Calculated properties

Q: What does r2SCAN+rVV10 give for a Pca2_1 Hf0.5Zr0.5O2 (011) slab in vacuum (8 cation layers) (polar axis c, Hf and Zr in alternate planes, with 5 H2O taken up on each face per 37 Å² cell) (remark: this method missed its lab check; includes the effect of the field from its faces' net charge; rough, as the bare film leaves this phase)?
A: The average adsorption energy E_ads per H2O molecule, referenced to the clean slab (negative if favourable) is -1.083 eV.

Q: What does r2SCAN+rVV10 give for a Si atom (in ClH2Si; bonded to 2 H and Cl, and to 2 N of the surface) of the adsorbed product of the step N-H* + SiH2Cl2 → N-SiH2Cl* + HCl on AlN(10-10), with one NH2 on each top Al and one H on each top N (coverage 1.08 per nm²) (remark: the product may have lower forms)?
A: The distance from Si to its nearest bonded H neighbour is 1.48 Å, the d_max(Si–H) is 1.49 Å, the bond length d(Si-Cl) is 2.42 Å, the shortest adsorbate–surface Si–N distance is 1.70 Å, the maximum bond length r_max(Si–N_surf) is 2.00 Å and the vertical offset Δz from the highest non-H atom of the pre-adsorption surface is 0.9 Å.